AlGaSe3 in Pmm2 by GGA-PBEsol => volume per atom 24.6 Å³/atom
Al$_{3}$Pd$_{2}$U in P6/mmm by r²SCAN (remark: not the ground state) => volume per atom 17.7 Å³/atom
tetragonal TaCs₂OBr₅ in I4mm, pressurized to 3 GPa by PET-MAD-S 1.6 (machine-learned potential) => volume per atom 29.2 Å³/atom
SnPbMgTe$_{3}$ in P3m1, -1.5% uniaxial strain along [0001] by HSE => volume per atom 30.8 Å³/atom